Calculated properties

PBEsol gives Ti4NbCo5 (P4/mmm, no. 123) (at 12 GPa) (remark: doubtful) a DOS within ~0.2 eV of E_F of 1.001 states/eV per atom and a maximum spin magnetic moment on a single atom of 0.612 μ_B.